| Formula | Case | Theory | Remark | E_t − E_v (+4/+3), a-InGaZnO4 [eV] |
|---|---|---|---|---|
| an O vacancy with added N near the interface of amorphous SiO2 on amorphous InGaZnO4 | 1.3 Å into the amorphous InGaZnO4 from interface 1 | hybrid DFT (HSE06) | one site in one model; the passivant doesn't stay bonded at the defect; includes a wider rearrangement of the stack; an unsure charge correction; this method missed its lab check | 1.56 |